DFT results

With ωB97M-V//r²SCAN+rVV10, we obtain for the reaction O-H* + Ru(tmm)(CO)3 → O-Ru(CO)3(tmm·H)* (Ru(tmm)(CO)3 = tricarbonyl(trimethylenemethane)ruthenium) at a full inhibitor layer of CF3COOH (bound by CF3COOH + OH* → C2O2F3* + H2O; 3.4 per nm²) on a-SiO2 with an OH site density of 4.1 sites/nm² (surface cell area 1.45 nm²) (remark: not checked against measurements; a higher saddle may lie on the way; from a constrained structure, not a true saddle; one patch of a glass that a learned potential made; the slab has a lower form) a TS energy relative to separated reactants of 1.10 eV, a ΔE‡ (from the adsorbed state) of 1.73 eV and a transition-state energy difference between the inhibited and uninhibited surfaces (inhibited − uninhibited, each at its best site) of 0.97 eV.